Calculated properties

Crystal  Space group  Method  Total magnetic moment per atom [μB per atom]
CaI2  Pnnm  r2SCAN+rVV10  0.00